With TASK, we obtain for N on Si's site near the interface of SiO2 on Si(001) (model 2) (0.8 Å into the amorphous SiO2 from interface 1) (remark: one site in one model; shallow levels aren't counted; includes a wider rearrangement of the stack; its rebonding leaves an atom further out short of a bond; its depth differs with its charge) a ground-state charge state in the p-type limit (E$_F$ at the Si VBM) of 1 e and a stable defect charge at the n-type limit of the Si gap (E$_F$ = E$_{CBM}$) of -1 e.